| Formula | System | Method | Remark | Result |
|---|---|---|---|---|
| Mg on Ga's site with added H near the interface of pseudomorphic Al0.25Ga0.75N on GaN(0001) | 4.0 Å into the Al0.25Ga0.75N from interface 1, the Ga face, (0001), of GaN against Al0.25Ga0.75N | HISS | one site in one model; not checked against measurements | ΔE_rxn for passivation at EF = (EC + EV)/2 of GaN (molecular H2 reservoir, negative = exothermic) -0.09 eV |
| regular Si-Si bond with added 2 H near the interface of SiO2 on relaxed Si0.25Ge0.75(001) | 0.7 angstroms inside the Si0.25Ge0.75 from interface 2 | HSE06 | one site in one model; not checked against measurements | ΔE_rxn for passivation at EF = (EC + EV)/2 of Si0.25Ge0.75 (molecular H2 reservoir, negative = exothermic) -0.04 eV |
| N_O-H complex near the a-Al2O3/a-InGaZn4O7 interface | d_int = 0.3 Å (in a-Al2O3, from interface #1) | HISS | one site in one model; includes a wider rearrangement of the stack; not checked against measurements | E_reaction (passivation, H2 reservoir) at EF = E_midgap of amorphous InGaZn4O7, negative for exothermic -2.28 eV |
| W_Zn-H complex near the a-HfO2/a-InGaZn4O7 interface | d_int = 0.3 Å (in a-HfO2, from interface #1) | HISS | one site in one model; includes a wider rearrangement of the stack; the passivant doesn't stay bonded at the defect; not checked against measurements | E_reaction (passivation, H2 reservoir) at EF = E_midgap of amorphous InGaZn4O7, negative for exothermic -1.44 eV |
| an O vacancy with added H near the interface of Si4O5N2 on Si(001) | 4.7 Å into the amorphous Si4O5N2 from interface 1 | HISS | one site in one model; the defect moves or rebonds away from this site; its rebonding leaves an atom further out short of a bond; not checked against measurements | passivation energy relative to H2 molecules (negative if exothermic) with the Fermi level at Si midgap -1.05 eV |
| added H atom at a regular Ge-Ge bond near the GeO2/Ge(001) interface | in the germanium, 1.1 Å away from interface 1 | HSE06 | one site in one model; the passivant doesn't stay bonded at the defect; the defect moves or rebonds away from this site; includes a wider rearrangement of the stack; not checked against measurements | passivation energy relative to H2 molecules (negative if exothermic) with the Fermi level at Ge midgap 0.01 eV |
| N on As's site with added H near the interface of Al2O3 on As-terminated In0.5Ga0.5As(001) | 3.8 Å beneath the top (001) surface of In0.5Ga0.5As, As-terminated, in contact with Al2O3, interface 1 | HISS | one site in one model; not checked against measurements | ΔE_rxn for passivation at EF = (EC + EV)/2 of In0.5Ga0.5As (molecular H2 reservoir, negative = exothermic) -0.92 eV |
| V_O–H complex near the a-Hf0.5Zr0.5O2/a-SiO2 interface | d_int = 1.2 Å (in a-Hf0.5Zr0.5O2, from interface #1) | r2SCAN | one site in one model; a nearby site is lower; a lower state of another sort isn't counted; a lower structure may be missing; the passivant doesn't stay bonded at the defect; includes a wider rearrangement of the stack; not checked against measurements | E_reaction (passivation, H2 reservoir) at EF = E_midgap of amorphous Hf0.5Zr0.5O2, negative for exothermic -0.76 eV |
| near-interface V_O–H complex for SiO2 on polar-face 4H-SiC | 2.6 Å into the amorphous SiO2 from interface 1, the Si face (0001) of 4H-SiC against SiO2 | r2SCAN | one site in one model; the passivant doesn't stay bonded at the defect; not checked against measurements | energy of the passivation reaction with atoms taken from or returned to H2 molecules, for a Fermi level in the middle of the 4H-SiC band gap (negative when exothermic) -0.14 eV |
| O vacancy with 2 added H atoms near the monoclinic HfO2(001)/amorphous SiO2 interface | interface 1, 2.5 Å deep in the monoclinic HfO2 | HISS | one site in one model; not checked against measurements | passivation reaction energy (negative if exothermic) exchanging atoms with H2 molecules (Fermi level at mid-gap of monoclinic HfO2) -1.38 eV |